Simulation summary

When the scandium telluride Sc₂Te₃ in R3̄c, #167 is calculated with diffusion Monte Carlo on cohesion (with LDA's fixed nodes), the atomisation energy per atom calculated with diffusion QMC is 4.32 eV per atom. When Sc2Te3 (phase not stated) is measured, the cohesive energy is 4.38 eV per atom (heats of formation). When ScAlCO in R3̄m, #166 is calculated with diffusion Monte Carlo on cohesion (with LDA's fixed nodes), the atomisation energy per atom calculated with diffusion QMC is 6.41 eV per atom. We ran diffusion Monte Carlo on cohesion (with LDA's fixed nodes) on Ba₂SiP₄ in I4̄2d, #122 and found that its atomisation energy per atom calculated with diffusion QMC is 4.05 eV per atom. When LiSbF₆ in R3̄, #148 is calculated with diffusion Monte Carlo on cohesion (with LDA's fixed nodes), the atomisation energy per atom calculated with diffusion QMC is 3.98 eV per atom. We ran diffusion Monte Carlo on cohesion (with LDA's fixed nodes) on the cesium strontium telluride Cs₂SrTe₂ in Ibam, #72 and found that its atomisation energy per atom calculated with diffusion QMC is 3.06 eV per atom. When Sc(IO₃)(SeO₄) in P3, #143 is calculated with diffusion Monte Carlo on cohesion (with LDA's fixed nodes), the atomisation energy per atom calculated with diffusion QMC is 4.00 eV per atom. We ran diffusion Monte Carlo on cohesion (with LDA's fixed nodes) on α-quartz SiO₂ in P3₂21, #154 and found that its atomisation energy per atom calculated with diffusion QMC is 6.54 eV per atom. In experiments on SiO2 (P3221), the cohesive energy is 1857 kJ/mol, or 6.416 eV per atom (α-quartz, 298 K, atomisation enthalpy at 25 °C). We ran diffusion Monte Carlo on cohesion (with LDA's fixed nodes) on the beryllium telluride BeTe in F4̄3m, #216 and found that its atomisation energy per atom calculated with diffusion QMC is 3.39 eV per atom. In the lab, it shows a cohesive energy of 661 kJ/mol (heats of formation).